Formula & Case & Functional & Remark & Infrared intensity (per cell, field normal to the surface) [km/mol] \\
\hline
clean, 2×1-reconstructed (001) face of silicon & band of the rock of SiH2 bonded to two Ge (one mode per cell) at the reacting site after the step SiH2(g) → SiH2* (at neighbouring atoms of two dimers in one row (bare Ge and bare Ge)), 2.4 nm² supercell & rev-vdW-DF2 & not checked against measurements; the product may have lower forms & 0.5 \\